DFT results

- ZrTiS4 (space group P-4m2): WC theoretical minimum direct band gap 0.291 eV